Calculations on rhombohedral VSnGa$_2$O$_6$ (R3, no. 146) with r2SCAN+U (remark: the magnetic order is undecided) yield a maximum magnetic moment on an individual atom of 2.20 μB, a spontaneous magnetization of 0.00 T, an absolute DOS spin polarization at E$_F$ of 0.00 % and a magnetic energy difference ΔE = E$_{other}$ − E$_{FM}$ (lowest-energy other order) of -3 meV per magnetic atom.

Calculations on monoclinic MnSb$_2$Se$_5$ (P2$_1$/m, no. 11) with r2SCAN+rVV10 (remark: the magnetic order is undecided) yield a maximum magnetic moment on an individual atom of 3.44 μB, a spontaneous magnetization of 0.17 T, an absolute DOS spin polarization at E$_F$ of 63 % and a magnetic energy difference ΔE = E$_{other}$ − E$_{FM}$ (lowest-energy other order) of 1 meV per magnetic atom.

With DFT-r2SCAN, we obtain for rhombohedral GaNi$_6$Co (R-3m, no. 166) a maximum magnetic moment on an individual atom of 2.03 μB, a spontaneous magnetization of 0.69 T, an absolute DOS spin polarization at E$_F$ of 67 % and a magnetic energy difference ΔE = E$_{other}$ − E$_{FM}$ (lowest-energy other order) of 10 meV per magnetic atom.

With DFT-r2SCAN, we obtain for MgFe2Ni3Sb3 (P3m1) a maximum magnetic moment on an individual atom of 3.32 μB, a spontaneous magnetization of 0.00 T, an absolute DOS spin polarization at E$_F$ of 0.00 % and a magnetic energy difference ΔE = E$_{other}$ − E$_{FM}$ (lowest-energy other order) of -41 meV per magnetic atom.